Simulation summary

A (101) film of Zr5Ga3 (about 7 Å thick, with In for the outermost Ga) was studied in LDA, where its work function equals 4.10 eV.
Within r²SCAN, the (10-10) surface of Zr2Ni4InGa [P-3m1] (3.6 Å film) is found to have a density of states N(E) averaged over approximately E_F ± 0.2 eV of 0.972 states/eV per atom.